compound & symmetry & theory & net magnetic moment μ [Bohr magnetons per atom] \\
\hline
BiGaO3 & Cmc21 & r²SCAN+rVV10 & 0.00 \\
Lu$_2$RuO$_6$ & P2$_1$2$_1$2$_1$ & r2SCAN & 0.22 \\